H/GaN(000-1), neutral Y atom on Ga's site, H on three top atoms in four, 1.05 nm² cell by HSE06-D3(BJ)//r2SCAN+rVV10 (remark: r2SCAN+rVV10 missed its lab check) => segregation energy from the sixth atomic layer to the second atomic layer, negative if favourable -0.14 eV
Nb (niobium metal) in Im-3m, isolated 3.99 nm thick (110) slab, 17 atomic layers, 300 K, current along [001] by r2SCAN (remark: not checked against measurements; a lower magnetic state may have been missed) => conductance per unit width in the ballistic limit 88.7 G₀/nm, G_ballistic/A 1.72 ×10¹⁵ S/m², specific ballistic conductance (G/A) divided by its bulk value 0.902, conductivity relative to bulk at the same constant relaxation time 0.838
amorphous SiO₂ with one OH group to six Si, containing one interstitial Co atom, mean over cells' lowest sites by r2SCAN+rVV10 on r2SCAN geometries (remark: not checked against measurements; the glass is a bond-switching model; charge or spin leaves the guest in some cells; inside a band) => (+3/+2) defect level above the top of the valence band -1.39 eV
amorphous oxide of In and Zn in the atomic ratio 1:1, H atom (of a hydroxyl; nearest O at 1.020 and 1.58 Å; its O has In at 2.20 Å (which has 6 O), In at 2.22 Å (6 O), In at 2.37 Å (6 O)) at interstitial H (charge -1; as a hydroxyl; nearest metals In at 2.5 Å, In at 2.5 Å, In at 2.7 Å, Zn at 2.8 Å and In at 2.9 Å) by r2SCAN (remark: such values missed their lab check, which had only other elements; a learned potential made the glass; it may ionize in a larger cell; metals trap two of the electrons, and in HSE06 such forms are almost never as stable as charge +1) => ²H quadrupole coupling C_Q (eQV_zz/h) 0.152 MHz, electric field gradient asymmetry parameter 0.01
wurtzite AlN in P63mc, C on N's site next to Li on Al's site, charge 0, spin 1/2, about Cs symmetry, nucleus: C with 1 N at 1.55 Å and 4 Al at 1.90 to 2.27 Å, part of the defect and with the most spin by r2SCAN on HSE06 geometries (remark: this charge is never the stable one) => Voronoi spin population of the atom 0.584 electrons
C (carbon) in Fd-3m, Mg-H pair (Mg_{C}–Hᵢ), charge +1, spin 1, about C3v symmetry, nucleus: C with 4 C at 1.47 to 1.56 Å, 1.47 Å from the atom with the most spin, mean of 6 alike by HSE06 => ¹³C hyperfine A-tensor eigenvalue closest to zero -4.83 MHz, intermediate-magnitude principal value of the ¹³C hyperfine tensor -8.08 MHz, largest-magnitude principal value of the ¹³C hyperfine tensor -9.27 MHz, core-polarization contribution to the ¹³C isotropic hyperfine coupling constant -0.36 MHz
gaseous Cu(acac)(NMe3), name: (acetylacetonato)(trimethylamine)copper by ωB97M-V without VV10//ωB97X-D3(BJ) (remark: not checked against measurements) => static isotropic electronic polarizability α_iso 21.3 Å^3
TaSi₂ (tantalum disilicide) in P6₂22, Ir diffusion by exchange with a vacancy, on Si's site, paired with a vacancy of Si by optB86b-vdW on r2SCAN geometries (remark: not checked against measurements) => solute–vacancy binding enthalpy at 0 K (positive when the pair is bound) 0.30 eV
monoclinic ZrO₂ (P21/c) with uncompensated O vacancies on 3.12% of O sites, clamped to the polar phase's (111) plane at +2% biaxial strain, in its own lowest orientation, Zr32O62 cell by PBEsol (remark: not checked against measurements) => ΔE vs. polar Pca21 film -14.1 meV per formula unit
Ta(110) + 0.8 F nm⁻² (terrace), etch step *Ta + *F → TaF(g) (the Ta is an adatom, and takes F from the terrace), 1.23 nm² cell by RPBE//r2SCAN+rVV10 (remark: not checked against measurements; a higher saddle may lie on the way) => barrier height 0.75 eV, reverse activation energy from the adsorbed products 0.85 eV
amorphous oxide of Ga and Zn in the atomic ratio 1:5, O atom (bonded to 4 Zn; 2.90 Å from the defect) at interstitial H (charge -1; as H on metal; nearest metals Zn at 1.7 Å, Ga at 1.8 Å, Zn at 2.2 Å, Zn at 3.0 Å and Zn at 3.1 Å) by HSE06 on r2SCAN geometries (remark: such values missed their lab check; a learned potential made the glass; usually not the lowest form at this charge) => ¹⁷O quadrupolar coupling constant C_Q 1.38 MHz
substitutional defect P_Cl in an unsupported BiOCl sheet one monolayer thick by dielectric-dependent range-separated hybrid r2SCAN (remark: the same atoms are lower as another defect; one charge is never the lowest in HSE06 (negative U); such values missed their lab check) => acceptor ionization energy (0/-1) 2.68 eV, (0/-1) defect level below the bottom of the conduction band 2.25 eV, ε(0/-1) − E_vac -6.13 eV
amorphous In-Ga-Zn oxide (In:Ga:Zn = 4:1:1), O atom (bonded to 4 In at 2.14 to 2.25 Å), defect-free, quenched sample 6 by HSE06 on r2SCAN geometries (remark: such values missed their lab check; a learned potential made the glass) => ¹⁷O quadrupolar coupling constant C_Q 1.80 MHz
amorphous oxide of In and Ga in the atomic ratio 2:1, Ga atom (bonded to 5 O; 3.35 Å from the defect) at an O vacancy (charge +2; the missing O was bonded to 4 In; nearest metals In at 2.1 Å, In at 2.2 Å, In at 2.4 Å, In at 2.7 Å and In at 3.2 Å) by r2SCAN (remark: not checked against measurements; a learned potential made the glass; without the cell's charged background, about 0.2 eV higher per unit of positive charge; with the core hole its sign may differ) => Ga 1s BE shift (initial state only) vs. mean Ga BE of the defect-free film 0.10 eV, initial-state contribution to the Ga 1s binding energy shift, referenced to the same atom with no defect present 0.06 eV
HfO₂ on InGa₃Zn₂O₈ (both amorphous), O atom (bonded to 1 Ga at 1.79 Å and 2 Zn at 1.93 to 1.94 Å; 2.5 Å from the defect's centre; 0.5 Å into the amorphous InGa3Zn2O8 from the interface) at an O vacancy with added 2 F (charge 0; 2.4 Å into the amorphous InGa3Zn2O8 from the interface) in a stack by HSE06 ΔSCF (remark: atoms' shifts narrowly missed their lab check; one small model of the interface) => O 1s core-level shift relative to the same atom in the defect-free structure 0.43 eV
amorphous Ga-Zn oxide (Ga:Zn = 1:2), O atom (bonded to 1 Ga and 3 Zn; to 1 Ga and 2 Zn without the defect; 3.55 Å from the defect) at an O vacancy (charge +2; the missing O was bonded to 1 Ga and 2 Zn; nearest metals Zn at 1.9 Å, Ga at 2.2 Å, Zn at 2.6 Å, Ga at 3.2 Å and Ga at 3.9 Å) by r2SCAN (remark: such values missed their lab check; a learned potential made the glass; includes a lasting rearrangement of the glass) => ¹⁷O quadrupolar coupling constant C_Q 3.13 MHz, electric field gradient asymmetry parameter 0.78